DFT results

Q: What does Boltzmann transport at a constant relaxation time (r2SCAN's bands fitted to HSE06's, with spin-orbit coupling) give for Ba3PbTe4 (Pmmm) (temperature: 600, bands: hse06, doping: 21)?
A: The Seebeck coefficient at 600 K and an electron concentration of 10²¹ cm⁻³ in the constant relaxation time approximation is -30 μV/K, the electron conductivity effective mass at n = 10²¹ cm⁻³ and 600 K is 0.38 m₀, the Fermi surface complexity factor at an electron concentration of 10²¹ cm⁻³ and 600 K is 1.5, the maximum n-type power factor at 600 K (τ = 10 fs) is 48.0 μW/(cm K²), the peak thermoelectric power factor (PF) for electrons along the most favorable axis at 600 K with a constant relaxation time of 10 fs is 139.6 μW/(cm K²) and the best-to-worst-axis S²σ ratio at 600 K, at the electron concentration that maximises the best-axis S²σ is 91.4.

Task: estimate the a constant relaxation time in r2SCAN result for CsScSe2 (R-3m) (temperature: 600, doping: 21).
Answer: Seebeck coefficient at 600 K and an electron concentration of 10²¹ cm⁻³ in the constant relaxation time approximation -91 μV/K and p-type Seebeck coefficient S (CRTA, p = 10²¹ cm⁻³, T = 600 K) 80 μV/K

Task: estimate the Boltzmann transport at a constant relaxation time (r2SCAN's bands fitted to HSE06's, with spin-orbit coupling) result for As2S3 (P63) (temperature: 600, bands: hse06, doping: 21).
Answer: Seebeck coefficient at 600 K and an electron concentration of 10²¹ cm⁻³ in the constant relaxation time approximation -159 μV/K, electron conductivity effective mass at n = 10²¹ cm⁻³ and 600 K 1.02 m₀, Fermi surface complexity factor at an electron concentration of 10²¹ cm⁻³ and 600 K 5.9, maximum n-type power factor at 600 K (τ = 10 fs) 69.8 μW/(cm K²), peak thermoelectric power factor (PF) for electrons along the most favorable axis at 600 K with a constant relaxation time of 10 fs 106.3 μW/(cm K²) and best-to-worst-axis S²σ ratio at 600 K, at the electron concentration that maximises the best-axis S²σ 2.1

Q: What does Boltzmann transport at a constant relaxation time (r2SCAN's bands fitted to HSE06's, with spin-orbit coupling) give for PtGeTe (P213)?
A: The Seebeck coefficient at 600 K and an electron concentration of 10²¹ cm⁻³ in the constant relaxation time approximation is -113 μV/K, the hole conductivity effective mass at p = 10²¹ cm⁻³ and 600 K is 0.35 m₀, the p-type Seebeck coefficient S (CRTA, p = 10²¹ cm⁻³, T = 600 K) is 88 μV/K, the best-to-worst-axis S²σ ratio at 600 K, at the electron concentration that maximises the best-axis S²σ is 1.0, the p-type power factor anisotropy at 600 K (best-axis peak over worst-axis value at the same doping) is 1.0 and the Fermi surface complexity factor at an electron concentration of 10²¹ cm⁻³ and 600 K is 4.8.

Q: What does Boltzmann transport at a constant relaxation time (r2SCAN's bands fitted to HSE06's, with spin-orbit coupling) give for Cs2AuCl (Fm-3m) (temperature: 600, bands: hse06, doping: 21)?
A: The Seebeck coefficient at 600 K and an electron concentration of 10²¹ cm⁻³ in the constant relaxation time approximation is -86 μV/K, the electron conductivity effective mass at n = 10²¹ cm⁻³ and 600 K is 0.58 m₀, the Fermi surface complexity factor at an electron concentration of 10²¹ cm⁻³ and 600 K is 4.1, the maximum n-type power factor at 600 K (τ = 10 fs) is 42.7 μW/(cm K²), the peak thermoelectric power factor (PF) for electrons along the most favorable axis at 600 K with a constant relaxation time of 10 fs is 42.7 μW/(cm K²) and the best-to-worst-axis S²σ ratio at 600 K, at the electron concentration that maximises the best-axis S²σ is 1.0.

Q: What does Boltzmann transport at a constant relaxation time (r2SCAN's bands fitted to HSE06's, with spin-orbit coupling) give for LiCuTe (I-4c2) (temperature: 600, bands: hse06, doping: 21)?
A: The Seebeck coefficient at 600 K and an electron concentration of 10²¹ cm⁻³ in the constant relaxation time approximation is -85 μV/K, the electron conductivity effective mass at n = 10²¹ cm⁻³ and 600 K is 0.64 m₀, the Fermi surface complexity factor at an electron concentration of 10²¹ cm⁻³ and 600 K is 3.6, the maximum n-type power factor at 600 K (τ = 10 fs) is 28.7 μW/(cm K²), the peak thermoelectric power factor (PF) for electrons along the most favorable axis at 600 K with a constant relaxation time of 10 fs is 29.0 μW/(cm K²) and the best-to-worst-axis S²σ ratio at 600 K, at the electron concentration that maximises the best-axis S²σ is 1.0.

Q: What does Boltzmann transport at a constant relaxation time (r2SCAN's bands fitted to HSE06's, with spin-orbit coupling) give for 2H delafossite copper(I) aluminate (temperature: 600, bands: hse06, doping: 21)?
A: The Seebeck coefficient at 600 K and an electron concentration of 10²¹ cm⁻³ in the constant relaxation time approximation is -108 μV/K, the electron conductivity effective mass at n = 10²¹ cm⁻³ and 600 K is 0.83 m₀, the Fermi surface complexity factor at an electron concentration of 10²¹ cm⁻³ and 600 K is 3.7, the maximum n-type power factor at 600 K (τ = 10 fs) is 39.7 μW/(cm K²), the peak thermoelectric power factor (PF) for electrons along the most favorable axis at 600 K with a constant relaxation time of 10 fs is 61.3 μW/(cm K²) and the best-to-worst-axis S²σ ratio at 600 K, at the electron concentration that maximises the best-axis S²σ is 2.1.

Q: What does Boltzmann transport at a constant relaxation time (r2SCAN's bands fitted to HSE06's, with spin-orbit coupling) give for BaSr2PbTe4 (Cmmm) (temperature: 600, bands: hse06, doping: 21)?
A: The Seebeck coefficient at 600 K and an electron concentration of 10²¹ cm⁻³ in the constant relaxation time approximation is -66 μV/K, the electron conductivity effective mass at n = 10²¹ cm⁻³ and 600 K is 0.85 m₀, the Fermi surface complexity factor at an electron concentration of 10²¹ cm⁻³ and 600 K is 1.6, the maximum n-type power factor at 600 K (τ = 10 fs) is 16.1 μW/(cm K²), the peak thermoelectric power factor (PF) for electrons along the most favorable axis at 600 K with a constant relaxation time of 10 fs is 34.1 μW/(cm K²) and the best-to-worst-axis S²σ ratio at 600 K, at the electron concentration that maximises the best-axis S²σ is 8.6.

Q: What does Boltzmann transport at a constant relaxation time (r2SCAN's bands fitted to HSE06's, with spin-orbit coupling) give for KCuO (Cmcm) (temperature: 600, bands: hse06, doping: 21)?
A: The Seebeck coefficient at 600 K and an electron concentration of 10²¹ cm⁻³ in the constant relaxation time approximation is -118 μV/K, the electron conductivity effective mass at n = 10²¹ cm⁻³ and 600 K is 1.39 m₀, the Fermi surface complexity factor at an electron concentration of 10²¹ cm⁻³ and 600 K is 2.0, the maximum n-type power factor at 600 K (τ = 10 fs) is 29.4 μW/(cm K²), the peak thermoelectric power factor (PF) for electrons along the most favorable axis at 600 K with a constant relaxation time of 10 fs is 47.1 μW/(cm K²) and the best-to-worst-axis S²σ ratio at 600 K, at the electron concentration that maximises the best-axis S²σ is 2.4.

Task: estimate the Boltzmann transport at a constant relaxation time (r2SCAN's bands fitted to HSE06's, with spin-orbit coupling) result for dimorphite (tetraarsenic trisulfide) (Pnma) (temperature: 600, bands: hse06, doping: 21).
Answer: Seebeck coefficient at 600 K and an electron concentration of 10²¹ cm⁻³ in the constant relaxation time approximation -88 μV/K, electron conductivity effective mass at n = 10²¹ cm⁻³ and 600 K 2.85 m₀, Fermi surface complexity factor at an electron concentration of 10²¹ cm⁻³ and 600 K 0.4, maximum n-type power factor at 600 K (τ = 10 fs) 10.6 μW/(cm K²), peak thermoelectric power factor (PF) for electrons along the most favorable axis at 600 K with a constant relaxation time of 10 fs 13.0 μW/(cm K²) and best-to-worst-axis S²σ ratio at 600 K, at the electron concentration that maximises the best-axis S²σ 1.9

Task: estimate the Boltzmann transport at a constant relaxation time (r2SCAN's bands fitted to HSE06's, with spin-orbit coupling) result for BaCeAs2 (R-3m) (temperature: 600, bands: hse06, doping: 21).
Answer: Seebeck coefficient at 600 K and an electron concentration of 10²¹ cm⁻³ in the constant relaxation time approximation -214 μV/K, electron conductivity effective mass at n = 10²¹ cm⁻³ and 600 K 5.30 m₀, Fermi surface complexity factor at an electron concentration of 10²¹ cm⁻³ and 600 K 1.0, maximum n-type power factor at 600 K (τ = 10 fs) 24.4 μW/(cm K²), peak thermoelectric power factor (PF) for electrons along the most favorable axis at 600 K with a constant relaxation time of 10 fs 33.4 μW/(cm K²) and best-to-worst-axis S²σ ratio at 600 K, at the electron concentration that maximises the best-axis S²σ 5.1

Task: estimate the Boltzmann transport at a constant relaxation time (r2SCAN's bands fitted to HSE06's, with spin-orbit coupling) result for titanium(IV) sulfide (Cmce) (temperature: 600, bands: hse06, doping: 21).
Answer: Seebeck coefficient at 600 K and an electron concentration of 10²¹ cm⁻³ in the constant relaxation time approximation -146 μV/K, electron conductivity effective mass at n = 10²¹ cm⁻³ and 600 K 0.76 m₀, Fermi surface complexity factor at an electron concentration of 10²¹ cm⁻³ and 600 K 7.5, maximum n-type power factor at 600 K (τ = 10 fs) 78.5 μW/(cm K²), peak thermoelectric power factor (PF) for electrons along the most favorable axis at 600 K with a constant relaxation time of 10 fs 129.1 μW/(cm K²) and best-to-worst-axis S²σ ratio at 600 K, at the electron concentration that maximises the best-axis S²σ 47.4